First-principles data

When chopinite Mg3(PO4)2 (P21/c) is calculated with DD-r2SCANH, the computed band gap is 9.8 eV. We ran r2SCAN+rVV10 on BiO(NO₃) (Aem2) (no spin) and found that its formation energy is -0.8 eV per atom. When Pb₇Ti₃O₇I₁₂ (P3̄) is calculated with r2SCAN, the magnetic moment is 0.0 μB per atom. We ran PBEsol on V16Cd8C11 (R-3m) and found that its bulk modulus is 164 GPa. When Ta₃Co₄Si₄ (Immm) is calculated with r2SCAN, the shear modulus is 144 GPa and the Young's modulus is 360 GPa. We ran r2SCAN on FeNiAl2 (P4/mmm) and found that its magnetic moment is 0.0 μB per atom. We ran r2SCAN+U on Ba2CoSbO6 (Amm2) and found that its mass that the first step gives off as O2 is 1.0 %. We ran r2SCAN+rVV10 on the (010) surface of Cs2LiAlAs2 (Cmce) and found that its semilocal electron affinity is -0.08 eV and its semilocal ionisation energy is 1.47 eV.